{"formula": "Mg2STe", "sg": "I-42d, No. 122", "case": "neutral S self-interstitial, 32-atom cell, from the pure elements", "xc": "r²SCAN+SOC", "remark": "doubtful: it includes the strain energy of another functional's geometry", "formation energy [eV]": 0.9}
{"formula": "SrAgCuGe2", "sg": "I-4m2", "xc": "r²SCAN+SOC", "density of states within about 0.4 eV of the Fermi level [states/eV per atom]": 0.320}
{"formula": "Sc4SiTe3 (100)", "sg": "I4/mmm, No. 139", "case": "8.5 Å film", "xc": "r2SCAN", "work function [eV]": 3.4}
{"formula": "Ti4Fe5Al", "sg": "P4/mmm, No. 123", "xc": "r2SCAN", "formation energy [eV per atom]": -0.2}
{"formula": "NiNbGe2", "sg": "P4/nmm, No. 129", "case": "neutral Ni self-interstitial, 32-atom cell", "xc": "r2SCAN", "density of states within about 0.4 eV of the Fermi level [states/eV per atom]": 0.475, "spin polarisation near the Fermi level [%]": -24.48, "largest spin moment on one atom [μB]": 0.436}
{"formula": "Cu2Al3", "sg": "P-3m1", "case": "(11-20) surface, 8.2 Å film", "xc": "MS-B86bl", "remark": "doubtful: it includes the strain energy of another functional's geometry", "surface energy [J/m²]": 1.0}
{"formula": "Pb5SnS5Se", "sg": "Pm, No. 6", "case": "neutral Se on the S site (site 5 of 5), 24-atom cell, from the pure elements", "xc": "LDA", "remark": "doubtful: it includes the strain energy of another functional's geometry", "formation energy [eV]": 0.1}
{"formula": "Au8In", "sg": "C2/m, No. 12", "xc": "r2SCAN", "density of states within about 0.4 eV of the Fermi level [states/eV per atom]": 0.281}
{"formula": "V8Ni (100)", "sg": "I4/mmm, No. 139", "case": "17.4 Å film", "xc": "LDA", "calculated band gap [eV]": 0.0}
{"formula": "LaNi2GeN (100)", "sg": "Cmcm, No. 63", "case": "7.3 Å film", "xc": "r2SCAN", "density of states within about 0.2 eV of the Fermi level [states/eV per atom]": 0.598}
{"formula": "Zr5MoRh4 (110)", "sg": "P4/mmm, No. 123", "case": "7.0 Å film", "xc": "rMS-RPBEl", "calculated band gap [eV]": 0.0}
{"formula": "LaLu5N6", "sg": "C2/m, No. 12", "xc": "WC", "remark": "doubtful: it includes the strain energy of another functional's geometry", "formation energy [eV per atom]": -2.1}
{"formula": "In2AsSb", "sg": "I-42d, No. 122", "case": "S dopant on an As site, 1 in 8", "xc": "r2SCAN", "lattice constant a [Å]": 6.356, "lattice constant c [Å]": 12.62, "mean distance from the doped site to its 4 nearest neighbours [Å]": 2.683, "change in volume per atom [%]": 0.422}
{"formula": "Mn2Co3Si", "sg": "Cmmm", "xc": "PBEsol", "longitudinal speed of sound in a polycrystal [km/s]": 6.966, "transverse speed of sound in a polycrystal [km/s]": 3.819, "elastic Debye temperature [K]": 571.6}
{"formula": "RhFeNi2O6", "sg": "R3, No. 146", "xc": "r2SCAN", "lattice constant a [Å]": 4.985, "lattice constant c [Å]": 13.56}
{"formula": "plutonium(III) oxysulfide", "sg": "P-3m1, No. 164", "case": "N dopant on a S site, 1 in 6", "xc": "PBEsol", "remark": "doubtful", "substitution energy [eV]": 2.2}